{"formula": "Sb4S2Se3Te", "sg": "Pm", "xc": "mTASK", "remark": "doubtful", "refractive index n (λ = 193 nm)": 0.740}
{"formula": "Al4GaN4As", "sg": "I-4m2", "case": "+1.5% uniaxial strain along [001]", "xc": "PBEsol", "refractive index n (λ = 193 nm)": 2.079, "k at 193 nm": 2.115}
{"formula": "aluminum vanadate", "sg": "I41/amd", "xc": "PBEsol", "refractive index n (λ = 193 nm)": 1.665, "k at 193 nm": 0.706, "isotropically averaged refractive index n(λ → ∞)": 2.086, "linear birefringence (e-ray index minus o-ray index)": 0.000}
{"formula": "Pd4Ag5", "sg": "C2/m", "xc": "PBEsol", "remark": "doubtful: two programs disagree under PBEsol", "refractive index n (λ = 193 nm)": 0.923}
{"formula": "Li2TlAsS4", "sg": "I-42m", "xc": "PBEsol", "refractive index n (λ = 193 nm)": 1.682, "k at 193 nm": 2.040, "isotropically averaged refractive index n(λ → ∞)": 2.601}
{"formula": "VPtS3Se", "sg": "Pm", "case": "in the unit cell of SnPtS3Se", "xc": "rev-vdW-DF2", "refractive index n (λ = 193 nm)": 1.380, "k at 193 nm": 1.163}
{"formula": "Pt4CuAl5", "sg": "P4/mmm", "xc": "rev-vdW-DF2", "refractive index n (λ = 193 nm)": 1.900, "k at 193 nm": 1.812}
{"formula": "SrAu5Zn", "sg": "I-4m2", "xc": "PBEsol", "remark": "doubtful: two programs disagree under PBEsol", "refractive index n (λ = 193 nm)": 1.081}
{"formula": "CsBaP", "sg": "F-43m", "xc": "r2SCAN", "remark": "doubtful: two programs disagree under PBEsol", "refractive index n (λ = 193 nm)": 0.963, "k at 193 nm": 1.543}
{"formula": "Zr4Au4AlGa3", "sg": "P-43m", "xc": "r2SCAN", "remark": "doubtful: two programs disagree under PBEsol", "refractive index n (λ = 193 nm)": 1.599}
{"formula": "VW2", "sg": "P21/m", "xc": "r2SCAN", "refractive index n (λ = 193 nm)": 1.240}
{"formula": "Ca2AuO2I", "sg": "R-3m", "case": "+0.75% biaxial strain in the (10-10) plane", "xc": "r2SCAN", "remark": "doubtful: the k-mesh, or the interpolation on it, may be too coarse", "refractive index n (λ = 193 nm)": 2.291, "k at 193 nm": 1.279}
{"formula": "ordered Ga0.8Al0.2P", "sg": "I-4m2", "case": "at 1.5 gigapascals", "xc": "PBEsol", "remark": "doubtful", "refractive index n (λ = 193 nm)": 1.134}
{"formula": "AuZn5", "sg": "Cmmm", "xc": "r2SCAN", "remark": "doubtful: two programs disagree under PBEsol", "refractive index n (λ = 193 nm)": 0.661}
{"formula": "MgHg5SeTe5", "sg": "P3m1", "case": "ε_[1-100] = -2.25%, uniaxial", "xc": "r2SCAN", "refractive index n (λ = 193 nm)": 1.686, "k at 193 nm": 2.087}
{"formula": "CV2", "sg": "Pbcn", "case": "at 10 GPa", "xc": "r2SCAN", "refractive index n (λ = 193 nm)": 2.102, "k at 193 nm": 2.651}
{"formula": "thortveitite-type Sc2Ge2O7", "sg": "C2/m", "case": "at 12 GPa", "xc": "HSE06", "remark": "doubtful: two programs disagree under PBEsol", "refractive index n (λ = 193 nm)": 2.098, "experiment": "Sc2Ge2O7 (C2/m) at ambient pressure: refractive index = 1.847"}
{"formula": "SbGaO3", "sg": "Cm", "xc": "PBEsol", "refractive index n (λ = 193 nm)": 2.019, "k at 193 nm": 1.388, "isotropically averaged refractive index n(λ → ∞)": 2.265}
{"formula": "Tl2Al2Se3S", "sg": "Pm", "xc": "PBEsol", "remark": "doubtful", "refractive index n (λ = 193 nm)": 1.622}
{"formula": "Cs4Sn2Cl4IBr3", "sg": "Amm2", "xc": "HSE06", "remark": "doubtful", "refractive index n (λ = 193 nm)": 1.725, "k at 193 nm": 0.841}
{"formula": "Au3InSb2", "sg": "Cmcm", "case": "ε_[100] = +2%, uniaxial", "xc": "r2SCAN", "remark": "doubtful: two programs disagree under PBEsol", "refractive index n (λ = 193 nm)": 1.002}
{"formula": "CuCNTe", "sg": "P63mc", "xc": "PBEsol", "refractive index n (λ = 193 nm)": 1.651, "k at 193 nm": 1.421, "isotropically averaged refractive index n(λ → ∞)": 2.328}
{"formula": "Pt3AgZn2", "sg": "P4/mmm", "xc": "r2SCAN", "remark": "doubtful: two programs disagree under PBEsol", "refractive index n (λ = 193 nm)": 1.608}
{"formula": "Mg2Y3", "sg": "P4/mmm", "xc": "r2SCAN", "remark": "doubtful", "refractive index n (λ = 193 nm)": 1.290}